Computed values

Within evGW0@r²SCAN, ordered ZnSe0.6S0.2Te0.2 in Cm ((001)-plane biaxial strain: -1%) is found to have a calculated direct gap Eg,dir of 2.425 eV. ScYS3 in R3c was studied in HSE06, where its calculated direct gap Eg,dir equals 3.194 eV. Within GW (G₀W₀@r²SCAN), AgInGeO4 in I-4 is found to have a calculated direct gap Eg,dir of 2.707 eV. Ag3Cd2BiO6 in C2/m was studied in HSE06 (remark: doubtful), where its calculated direct gap Eg,dir equals 0.884 eV. Within HSE06, ordered Sn0.5Ge0.5Se0.5Te0.5 in P21/m (under uniaxial strain of +2% in the [010] direction) (remark: doubtful: the step to a band edge, which was taken from another method's bands, may not hold here) is found to have a calculated direct gap Eg,dir of 0.872 eV. Within HSE06, Si7C in P-4m2 ((001)-plane biaxial strain: +1%) (remark: doubtful) is found to have a calculated direct gap Eg,dir of 0.357 eV. Within rev-vdW-DF2, ordered Al0.5Ga0.5SbO4 in P2 ((001)-plane biaxial strain: -1%) is found to have a calculated direct gap Eg,dir of 1.918 eV. Within MS-B86bl, AlBN2 in Cm is found to have a calculated direct gap Eg,dir of 3.848 eV. AgAlSnS4 in I-4 was studied in HISS, where its calculated direct gap Eg,dir equals 3.588 eV. ordered Hg0.5Cd0.5S0.5Se0.5 in P63mc was studied in r2SCAN, where its calculated direct gap Eg,dir equals 0.215 eV. InGa5As6 in P31m (-3% uniaxial strain along [11-20]) was studied in DD-RSH-CAM, where its calculated direct gap Eg,dir equals 1.012 eV. Within HSE12s, Cs2PtF6 in Fm-3m is found to have a calculated direct gap Eg,dir of 5.643 eV. Within SCAN+rVV10, ordered Mg0.5Zn0.5Se in I-42d is found to have a calculated direct gap Eg,dir of 2.554 eV. Within PBEsol, BiGaO3 in Pcca (-2.4% uniaxial strain along [001]) is found to have a calculated direct gap Eg,dir of 1.957 eV. Within SCAN0, AgInGa4S4Se4 in P-42m (+2.25% shear strain between [110] and [001]) is found to have a calculated direct gap Eg,dir of 2.498 eV. Within rVV10, AgRhF4 in Cmmm is found to have a calculated direct gap Eg,dir of 0.702 eV. Within HSE06, MgPb2Zn2Se5 in I-4m2 is found to have a calculated direct gap Eg,dir of 1.691 eV. AlB3N4 in P-4m2 (pressure: 3 GPa) was studied in DD-r²SCANH, where its calculated direct gap Eg,dir equals 5.651 eV. ordered In0.75Al0.25As in P3m1 ((0001)-plane biaxial strain: +0.75%) was studied in DD-RSH-CAM, where its calculated direct gap Eg,dir equals 0.815 eV. K6O2Te in P-31m (on the lattice of K6O2Se) was studied in DD-r²SCANH+SOC, where its calculated direct gap Eg,dir equals 3.420 eV. GaAl2BP4 in R3m ((0001)-plane biaxial strain: -1.2%) was studied in MVS, where its calculated direct gap Eg,dir equals 1.536 eV. As measured, C (Fd-3m) has a smallest direct gap of 7.3 eV (diamond). Within HSE06, cubic diamond (C) is found to have a calculated direct gap Eg,dir of 7.031 eV. Within HSE06, ordered Mg0.5Cd0.5SnPAs in P1 (under uniaxial strain of -1.5% in the [100] direction) is found to have a calculated direct gap Eg,dir of 1.252 eV, a strain energy Es of 0.938 meV atom⁻¹ and a uniaxial normal stress (compression negative) of -0.740 GPa. ordered Sc0.5In0.25Ga0.25N in Pm (cell parameters taken from Sc2InAlN4) was studied in r2SCAN, where its calculated direct gap Eg,dir equals 2.125 eV.